Computed values

r2SCAN run on Zr3PdC (Cmcm) finished: free-carrier plasma energy without interband screening = 2.76 eV, smallest principal Drude plasma energy ħω_p = 2.22 eV, energy of the lowest-lying plasmon = 6.83 eV, −ε′/ε″ (633 nm) = 0.13, solar absorptance at zero transmittance = 44 %, daylight transmission at 10 nm thickness = 31 %
r2SCAN shifted to the HSE06 gap run on BaCaBe2(BO3)2F2 (No. 165) finished: direct absorption edge (α = 1 μm⁻¹) = 8.19 eV, calculated excess of the optical onset over the energy gap = 0.33 eV, direct absorption edge (α = 10 μm⁻¹) = 8.60 eV, absorption coefficient at 589 nm from direct transitions = 0.00 per μm, theoretical maximum power conversion efficiency of a 0.5 μm thick solar cell from direct absorption = 0.0 %
r2SCAN run on K2SiO2(NH2)2 (No. 14) finished: formation energy per atom = -1.3 eV per atom
r2SCAN run on Ba2CaRhO6 (Fm-3m) finished: paramagnetic Curie–Weiss temperature = -219 K
r2SCAN+U run on In2CrWO8 (No. 65) finished: Neel temperature = 5.7 K, magnetic transition temperature from mean-field theory (MFT) = 12 K, paramagnetic Curie–Weiss temperature = -11 K
r2SCAN run on Ti2MnPt3 (No. 123) finished: Ti 3d PDOS per atom integrated over occupied states = 2.9, barycentre of the filled part of the Ti 3d band referenced to the Fermi energy = -2.22 eV, Mn 3d PDOS per atom integrated over occupied states = 5.5, barycentre of the filled part of the Mn 3d band referenced to the Fermi energy = -3.38 eV, Pt 5d PDOS per atom integrated over occupied states = 8.9, barycentre of the filled part of the Pt 5d band referenced to the Fermi energy = -4.07 eV
r2SCAN run on SrMg3Ir (P4/nmm) finished: formation energy per atom = -0.2 eV per atom
r2SCAN run on Ca2YIn3 (No. 123) finished: ε2 at 3 eV excluding the intraband (Drude) term = 8.9, ε2 at 5 eV excluding the intraband (Drude) term = 5.3